Computed values

Crystal  Theory  Remark  Result
amorphous Nb$_{0.7}$Ge$_{0.3}$O$_{2.35}$/4H-SiC  r2SCAN with hybrid band edges  a learned potential made the glass  E$_v$(4H-SiC) - E$_v$(Nb$_{0.7}$Ge$_{0.3}$O$_{2.35}$) 2.45 eV
Lu$_3$W on amorphous SiO$_2$  r2SCAN with HSE06 band edges  a learned potential made the glass; doubtful  p-type SBH 5.98 eV